DFT results

- Fe2Rh3 in C2/m: r²SCAN EFG V_zz (Fe) -1.58 ×10²¹ V/m², EFG asymmetry parameter η at the Fe site 0.53
- RbCd2GaO4 in I-42m: HSE06 calculated band gap 2.32 eV